Simulation summary

formula & symmetry & system & method & result & observed \\
\hline
TaMn₁₁Ga₃Sn & Pm3̄m & - & r2SCAN meta-GGA & mean atomic volume 15 Å3/atom & - \\
Y₂HfO₅ & Cmcm & - & r2SCAN meta-GGA & shear elastic modulus 51 GPa; modulus of elasticity in tension 139 GPa & - \\
TiAuIn & F-43m & temperature: 300 & derived from AMSET without the carriers' screening of phonons (r2SCAN's bands fitted to HSE06's, with spin-orbit coupling), and from the phonons' Boltzmann equation (r2SCAN) & peak n-type ZT at 600 K with the lattice thermal conductivity scaled from 300 K 0.55 & - \\
Cd₅Ga₂Sb₂S₅ & Imm2 & - & r2SCAN+rVV10 & ρ_calc 5.06 g/cc; decomposition energy ΔEd (compound minus competing phases) 39 meV per atom; energy of cohesion 2.99 eV atom⁻¹ & - \\
Sc₂GaAl₅ & P4/mmm & - & r2SCAN meta-GGA & magnetic moment per atom 0.0 μB per atom & - \\
CdZn₃Ni₄Pd₂Pt₂O₁₆ & C2 & - & r2SCAN+U & ρ_calc 7.46 g/cc; decomposition energy ΔEd (compound minus competing phases) 5 meV per atom & - \\
LaSi₂ (lanthanum disilicide) & P4₂/mmc & - & isotropic Eliashberg theory in r2SCAN & superconducting transition temperature from isotropic Eliashberg theory 3.8 K & LaSi2 (C_c): superconducting temperature 2.3 K \\
Ag₂Cu₄Ta₂TeSe₇ & Pm & - & r2SCAN+rVV10 & magnetic moment per atom 0.0 μB per atom & - \\
Mn₂ZnAl₆Sb₆Te₃ & R3 & - & HSE06 hybrid DFT & computed electronic band gap 2.0 eV & - \\
CoAl₃ & P6₃/mmc & (101̄1)-oriented surface, non-spin-polarized & r2SCAN meta-GGA & surface energy γ 1.7 J/m2 & - \\
Cu₃Al & P6₃/mmc & (0001)-oriented surface & r2SCAN meta-GGA & workfunction 4.9 eV & - \\
KHI₂ & Immm & - & r2SCANh & computed minimum vertical gap between the valence and conduction bands 4.37 eV; computed band gap with SOC 4.31 eV; ρ_calc 3.09 g/cc & - \\
Cu2CdSnTe3S & Cm & - & Boltzmann equation in r2SCAN+rVV10 & wave-like tunneling fraction of the lattice thermal conductivity at 300 K from r2SCAN with van der Waals corrections 2.00 %; ratio of largest to smallest principal lattice thermal conductivity at 300 K from the phonon Boltzmann equation at the r²SCAN level 1.34; smallest principal value of the lattice thermal conductivity tensor at 300 K from the Boltzmann transport equation with r²SCAN 3.30 W/mK; mean relative phonon linewidth at 300 K (dispersion-corrected r2SCAN) 2.1 %; direction-averaged lattice contribution to the thermal conductivity at 300 K from Boltzmann transport theory at the r2SCAN level 3.93 W/mK & - \\
PaNi₃ & P6₃/mmc & (101̄2)-oriented surface, non-spin-polarized & r2SCAN meta-GGA & surface energy γ 1.7 J/m2 & - \\
TaSn₂ & P6₂22 & - & r2SCAN meta-GGA & formation energy 0.1 eV atom⁻¹ & - \\
Mg₄Cu₁₅Ag₅CdZn₁₅ & R3̄m & - & r2SCAN meta-GGA & mean atomic volume 14 Å3/atom & - \\